{"compound": "SnSi2O6", "space_group": "#5", "system": "+0.8% biaxial strain in the (001) plane", "method": "PBEsol", "calculated VBM–CBM gap [eV]": 3.31}
{"compound": "CsAu3O2", "space_group": "#164", "method": "HSE06@PBE", "calculated VBM–CBM gap [eV]": 2.62}